With GGA-PBEsol, we obtain for ZnCdMg2O4 (P4/mmm) (-3% isotropic strain within the (001) plane) a strain energy of 18.99 meV per atom and a mean in-plane stress (negative in compression) of -9.871 GPa.